With r2SCAN+rVV10, we obtain for the band of the rock of CH3 bonded to N (mixed with the rock of CH3 bonded to C; rock of CH2 bonded to C and N; the higher in wavenumber of 2 such; 5 modes per cell) at the reacting site after the step Hf(NEtMe)4 → Hf(NEtMe)3* + NEtMe* on bare α-quartz SiO2(0001), closed by siloxane bridges (1.4 nm² cell) (remark: the product may have lower forms) an assigned motion's contribution to the vibrational band of 41 %.
Calculations on the band of the Si-Si stretch of SiH3 bonded to Si (mixed with the motion of the slab's own bonds; one mode per cell) at the reacting site before the step SiH3* → SiH* + H2(g) (at two bonded surface atoms (Si-SiH3 and Si-H)) on otherwise H-passivated (110) surface of Si (lateral cell size 1.3 nm²) with r2SCAN+rVV10 (remark: less sure, as it couples to atoms that were held) yield an assigned motion's contribution to the vibrational band of 72 %.
Calculations on the band of the Si-N stretch of NH2 bonded to Si (mixed with the motion of the slab's own bonds; one mode per cell) at the reacting site before the step N-MoF5* + N2H4 → N-MoF4(NHNH2)* + HF (earlier: MoF6 binds at N-H and loses F as HF; one surface proton had also moved) on (0001) surface of β-Si3N4 bearing 6.0 NH2 and 6.0 NH per square nanometer (lateral cell size 1.5 nm²) with r2SCAN+rVV10 (remark: less sure, as it couples to atoms that were held) yield an assigned motion's contribution to the vibrational band of 59 %.